Calculated properties

Q: What does DD-PBE0 on HSE06 geometries give for a pair made of a vacant gallium site and a substitutional fluorine impurity at the nitrogen site in wurtzite gallium mononitride (charge 0, spin 1/2, about C1 symmetry, nucleus: Ga with 4 N at 1.94 to 1.95 Å, 4.74 Å from the atom with the most spin)?
A: The ⁶⁹Ga quadrupole coupling constant is 1.41 MHz and the N↑ − N↓ in the atom's Voronoi cell is 0.003 electrons.